{"compound": "initially bare Cu(111), after adding 9.1 Cl per nm²", "system": "one impact of a neutral 35 eV Ar atom, incident along the normal, on a line that passes 0.84 Å from Cl 1.6 Å above the top and 0.17 Å from Cu 0.4 Å below the top, slab at 0 K, depths below the host's highest atom, negative above it", "method": "r2SCAN molecular dynamics", "remark": "one trajectory, not a mean", "increase in potential energy at t = 38.1 fs [eV]": 13.71, "increase in potential energy at t = 56.4 fs [eV]": 12.51, "increase in potential energy at t = 94.1 fs [eV]": 17.26, "increase in potential energy at t = 138 fs [eV]": 17.48, "increase in potential energy at t = 166.2 fs [eV]": 15.03, "increase in potential energy at t = 207.9 fs [eV]": 11.40}
{"compound": "Cl-Ge(100)(2×1) with one Ge-Cl bond on each dimer atom", "system": "one impact of a neutral 25 eV Ar atom, incident along the normal, aimed at a point 0.1 Å from the highest Ge atom, on a line that passes 0.70 Å from Cl 2.0 Å above the top and 0.10 Å from Ge at the top, slab at 0 K", "method": "RPBE on r2SCAN geometries", "remark": "not checked against measurements; not converged with the k-mesh; one trajectory, not a mean", "E(relaxed slab) + E(departed species at rest) − E(initial slab) − E(free projectile) [eV]": 5.20}
{"compound": "amorphous gallium-zinc oxide (1:2 Ga:Zn)", "system": "Zn atom (bonded to 5 O; 3.16 Å from the defect) at an O vacancy holding one H (charge -1; as H on metal; the missing O was bonded to 1 Ga and 3 Zn; nearest metals Zn at 1.3 Å, Ga at 1.7 Å, Zn at 2.0 Å, Zn at 2.1 Å and Zn at 3.2 Å)", "method": "r²SCAN", "remark": "not checked against measurements; a learned potential made the glass; it may ionize in a larger cell; metals trap two of the electrons, and in HSE06 such forms are almost never as stable as charge +1; without the cell's charged background, about 0.2 eV higher per unit of positive charge; with the core hole its sign may differ", "initial-state zinc 1s core-electron binding energy minus its mean value in the film without defects [eV]": -0.43, "ΔEB(Zn 1s, initial state) with respect to the same site in the defect-free cell [eV]": 0.10}
{"compound": "the aqueous cleavage of the Si-Si bond of Si(SiH3)2F-SiH3 (a cluster model of silicon) by acid hydrolysis with H3O⁺", "system": "3 further explicit waters, etchant at 1 mol/L, associative path", "method": "ωB97M-V/C-PCM//B3LYP-D4", "remark": "this method missed its lab check; probably too high, as the hydronium must stay beside the bond", "free energy of activation ΔG_act (25 °C, max. rise from reactants or any prior minimum) [kJ/mol]": 198.3, "log10 of the reaction rate per bond in 1/s from the Eyring equation at 25 °C with 1 M etchant": -22.0}
{"compound": "aminated monoclinic-phase HfO2(001) surface with 3.8 nm⁻² bridging NH2 plus 3.8 nm⁻² bridging OH", "system": "band of the bend of OH bonded to two Hf (the highest in wavenumber of 3 such; one mode per cell) at the reacting site after the step N-H* + MoO2Cl2 → N-MoO2Cl* + HCl, 1.1 nm² cell", "method": "GGA-PBEsol", "remark": "not checked against measurements; the product may have lower forms", "IR band intensity per simulation cell (electric field along the surface normal) [km/mol]": 0.3}
{"compound": "amorphous indium-zinc oxide (2:1 In:Zn)", "system": "Zn atom (bonded to 5 O; 3.50 Å from the defect) at an O vacancy with one H 2.8 Å away (charge -1; as H on metal; the missing O was bonded to 3 In; the metals nearest to the vacant site are In at 1.4 Å, Zn at 2.0 Å, Zn at 2.4 Å, In at 2.5 Å and Zn at 3.2 Å)", "method": "r²SCAN", "remark": "not checked against measurements; a learned potential made the glass; the structure isn't a minimum in HSE06; it may ionize in a larger cell; metals trap two of the electrons, and in HSE06 such forms are almost never as stable as charge +1; without the cell's charged background, about 0.2 eV higher per unit of positive charge; with the core hole its sign may differ", "initial-state zinc 1s core-electron binding energy minus its mean value in the film without defects [eV]": 0.04, "ΔEB(Zn 1s, initial state) with respect to the same site in the defect-free cell [eV]": -0.06}
{"compound": "ordered In0.25Al0.75P", "space_group": "P-43m, no. 215", "system": "point defect Ni_i, an ordered alloy", "method": "HSE", "remark": "a lower state may be missing; less sure for a partly filled d or f shell; the host's gap may be too narrow; this method missed its lab check", "(+1/0) level relative to the valence band maximum [eV]": 1.18, "(+1/0) level's depth below the conduction band minimum [eV]": 1.23}
{"compound": "(0001) face of beta-Si3N4 bearing 6.0 OH and 6.0 NH species per square nanometre", "system": "In atom (bonded to 3 C, and to O of the surface) of intact adsorbed InMe3, coverage 0.67 per nm²", "method": "r2SCAN+rVV10", "remark": "the surface is metastable, as it has a lower form", "length of the shortest indium–carbon bond [Å]": 2.17, "max. In-C bond distance [Å]": 2.19, "In–O bond length to the surface [Å]": 2.40, "height along the surface normal, measured from the adsorbate-free slab's topmost heavy atom [Å]": 2.3}